Calculated properties

Sc6P2N (space group P21/c) was studied in r²SCAN, where its resistivity–mean free path product along the worst axis equals 49.3 ×10⁻¹⁶ Ω m².

Within r²SCAN, GaAu3Cu12 (space group #123) is found to have a resistivity–mean free path product along the worst axis of 9.14 ×10⁻¹⁶ Ω m².

Ba5In2Sn (space group I4/mcm) was studied in r²SCAN, where its resistivity–mean free path product along the worst axis equals 175 ×10⁻¹⁶ Ω m² and its spin polarization of the current equals 43 %.

Within r²SCAN, La2MgIn8 (space group P4/mmm) is found to have a resistivity–mean free path product along the worst axis of 16.7 ×10⁻¹⁶ Ω m².

Within r²SCAN, Ni9Sn2Sb (space group P4/mmm) is found to have a resistivity–mean free path product along the worst axis of 33.0 ×10⁻¹⁶ Ω m².

Within r²SCAN, La2AgZn4Ge3 (space group P-4m2) is found to have a resistivity–mean free path product along the worst axis of 139 ×10⁻¹⁶ Ω m².

Au2AgV (space group #123) was studied in r²SCAN, where its resistivity–mean free path product along the worst axis equals 18.7 ×10⁻¹⁶ Ω m².

Within r²SCAN, GaCuMg6 (space group #139) is found to have a resistivity–mean free path product along the worst axis of 10.9 ×10⁻¹⁶ Ω m².

Within r²SCAN, Y2Ti2Ge2N (space group I4/mmm) is found to have a resistivity–mean free path product along the worst axis of 31.4 ×10⁻¹⁶ Ω m² and a spin polarization of the current of 40 %.

Within r²SCAN, Ir3TiHf2 (space group #71) is found to have a resistivity–mean free path product along the worst axis of 37.4 ×10⁻¹⁶ Ω m².

Within r²SCAN, Cs2CdZn3F12 (space group R-3m) is found to have a resistivity–mean free path product along the worst axis of 72.2 ×10⁻¹⁶ Ω m² and a spin polarization of the current of -100 %.

SrBiSb (space group Cmcm) was studied in r2SCAN+rVV10, where its resistivity–mean free path product along the worst axis equals 143 ×10⁻¹⁶ Ω m².

Within r²SCAN, Sn3Sc (space group #63) is found to have a resistivity–mean free path product along the worst axis of 28.8 ×10⁻¹⁶ Ω m².

In3PdLa4 (space group #123) was studied in r²SCAN, where its resistivity–mean free path product along the worst axis equals 30.2 ×10⁻¹⁶ Ω m².

Within r²SCAN, Sr4AuGa3 (space group Pmm2) is found to have a resistivity–mean free path product along the worst axis of 81.3 ×10⁻¹⁶ Ω m².

Within r²SCAN, Mo6US8 (space group #148) is found to have a resistivity–mean free path product along the worst axis of 89.5 ×10⁻¹⁶ Ω m² and a spin polarization of the current of 67 %.

MnMo2Nb3 (space group #65) was studied in r²SCAN, where its resistivity–mean free path product along the worst axis equals 22.7 ×10⁻¹⁶ Ω m².

Cu4PdMg5 (space group #123) was studied in r²SCAN, where its resistivity–mean free path product along the worst axis equals 10.9 ×10⁻¹⁶ Ω m².

La2GeSi2 (space group C2/m) was studied in r²SCAN, where its resistivity–mean free path product along the worst axis equals 36.3 ×10⁻¹⁶ Ω m².

Within r²SCAN, Zr6C5 (space group C2/c) is found to have a resistivity–mean free path product along the worst axis of 32.2 ×10⁻¹⁶ Ω m².

In3Au5 (space group #65) was studied in r²SCAN, where its resistivity–mean free path product along the worst axis equals 11.5 ×10⁻¹⁶ Ω m².

CrTa2Ti (space group #123) was studied in r²SCAN, where its resistivity–mean free path product along the worst axis equals 13.5 ×10⁻¹⁶ Ω m².

Within r²SCAN, Ba2Pt5B4 (space group C2/m) is found to have a resistivity–mean free path product along the worst axis of 55.8 ×10⁻¹⁶ Ω m².

Within r²SCAN, Sn2In7 (space group #162) is found to have a resistivity–mean free path product along the worst axis of 8.48 ×10⁻¹⁶ Ω m².